{"compound": "La3MoS6", "space_group": "P2_1/m", "method": "HSE06+D3", "energy of formation [eV/atom]": -2.09}
{"compound": "CaMnHf2Se6", "space_group": "R-3m", "method": "r2SCAN", "energy of formation [eV/atom]": -1.27}
{"compound": "RhTaMoO7", "space_group": "P2_1/c", "method": "r²SCAN+rVV10", "energy of formation [eV/atom]": -2.17}
{"compound": "Cu5Si3", "space_group": "I4/mmm", "method": "r2SCAN", "energy of formation [eV/atom]": 0.10}
{"compound": "Ta3V", "space_group": "Pmm2", "method": "r2SCAN", "energy of formation [eV/atom]": -0.01}
{"compound": "Mn6GaGe", "space_group": "P4/mmm", "method": "revTPSS", "energy of formation [eV/atom]": -0.21}
{"compound": "La2FeTe4", "space_group": "P21/m", "method": "r2SCAN", "energy of formation [eV/atom]": -1.36}
{"compound": "AgCu2Se2", "space_group": "Pmma", "method": "r2SCAN", "energy of formation [eV/atom]": -0.14}
{"compound": "CuIrO3", "space_group": "P2_1", "method": "r2SCAN", "energy of formation [eV/atom]": -0.84}
{"compound": "Sc2Si5Sb3", "space_group": "P3m1", "method": "r²SCAN+rVV10", "energy of formation [eV/atom]": -0.34}
{"compound": "Ag2Be2SnS5", "space_group": "P2_1/c", "method": "r²SCAN+rVV10", "energy of formation [eV/atom]": -0.63}
{"compound": "NiSiO3", "space_group": "P-62m", "system": "no spin", "method": "r²SCAN+U+rVV10", "energy of formation [eV/atom]": -2.07}
{"compound": "CoSnGe", "space_group": "Cmce", "method": "r2SCAN", "energy of formation [eV/atom]": 0.12}
{"compound": "alpha-LiIO3", "method": "r2SCAN", "energy of formation [eV/atom]": -1.00, "experimental value": "formation enthalpy = -120.31 kcal/mol, or -1.0434 eV/atom (298 K)"}
{"compound": "NbMoMn3P5", "space_group": "P-6m2", "method": "r²SCAN+rVV10", "energy of formation [eV/atom]": -0.70}
{"compound": "LaCoSn", "space_group": "P6_3/mmc", "method": "r2SCAN", "energy of formation [eV/atom]": -0.40}